Zr6GaC4 (space group Cmcm); DFT-r2SCAN; Zr–C nearest-neighbor distance: 2.24 Å; Zr–Ga nearest-neighbor distance: 2.73 Å
CrSeS (space group R3m); r²SCAN+rVV10; interband ε_2 at 0.5 eV: 25; interband ε_2 at 0.75 eV: 11; interband ε_2 at 1 eV: 10; interband ε_2 at 1.25 eV: 13; interband ε_2 at 1.5 eV: 7.7; interband ε_2 at 2 eV: 5.3
Cu₂CaS₂ (space group I4₁/amd); DFT-r2SCAN; electron eff. mass (ab plane): 0.30 m0; electron m* (∥ c): 0.47 m0
Na₃YBr₆ (sodium yttrium bromide) (space group P2₁/c); r²SCAN+rVV10; mean net atomic charge of Na from Bader analysis: 0.88 e; mean net atomic charge of Y from Bader analysis: 2.10 e; mean net atomic charge of Br from Bader analysis: -0.79 e
NaNpCl5 (space group C2/c); r²SCAN+U; number of electrons in occupied 6d states per Np atom: 2.1; number of electrons in occupied 5f states per Np atom: 3.8; centroid of the occupied Np 5f PDOS (E_VBM = 0): -0.97 eV; number of electrons in occupied 3p states per Cl atom: 5.4; centroid of the occupied Cl 3p PDOS (E_VBM = 0): -1.68 eV
NaDyO2 (space group I41/amd); DFT-HSE06 (remark: 4f levels left out); theoretical smallest direct band-gap energy E_g,dir: 5.74 eV
Yb4Rh7Sb6 (space group Im-3m); DFT-r2SCAN; PDOS(E_F) of ytterbium 5d orbitals per eV per atom of Yb: 0.31; PDOS(E_F) of ytterbium 4f orbitals per eV per atom of Yb: 4.26; PDOS(E_F) of rhodium 4d orbitals per eV per atom of Rh: 0.56; PDOS(E_F) of antimony 5s orbitals per eV per atom of Sb: 0.048; PDOS(E_F) of antimony 5p orbitals per eV per atom of Sb: 0.26
Ti₂Ce₂O₅S₂ (space group I4/mmm); DFT-HSE06; theoretical smallest direct band-gap energy E_g,dir: 0.81 eV
Bi6O8F (space group R-3); DFT-r2SCAN; reflectance dip wavelength: 690 nm; reflectivity at the dip wavelength: 9 %
Rh₅Y₄La (space group P4/mmm); DFT-r2SCAN; unscreened Drude plasma frequency ħω_p: 4.24 eV; lowest of the three principal unscreened plasma energies: 4.15 eV; lowest plasmon energy ħω_pl: 11.27 eV; −Re(ε)/Im(ε) at a wavelength of 633 nm: 0.40; solar absorptance of an opaque sample: 41 %; visible light transmittance of a 10 nm film: 42 %
VTiKBr₆ (space group C2/c); r²SCAN+U+rVV10; Ti–Br nearest-neighbor distance: 2.59 Å; V–Br nearest-neighbor distance: 2.63 Å; K–Br nearest-neighbor distance: 3.20 Å
Cu₂Ca₆N (space group P2₁/c); DFT-r2SCAN; mean net atomic charge of Ca from Bader analysis: 1.22 e; mean net atomic charge of Cu from Bader analysis: -2.62 e; mean net atomic charge of N from Bader analysis: -2.10 e